First-principles data

Within WC, triclinic AgAu$_{3}$Cd$_{2}$O$_{8}$ [P-1, No. 2] (remark: doubtful: it includes the strain energy of another functional's geometry) is found to have an energy of mixing from Ag2CdO4 and Au2CdO4 in the I41/a structure of -3.251 meV/atom.